HSE predicts that the interfacial Si diffusion step along Si(I)-Si(I)-O in SiO2 on Si(110) with -0.1% applied strain (structure A, entry 61, 2.31 Å Si-Si bond, 150° Si-O-Si angle) has a formation energy relative to the atom in crystalline Si of 4.45 eV and an energy change in the hop of -2.20 eV.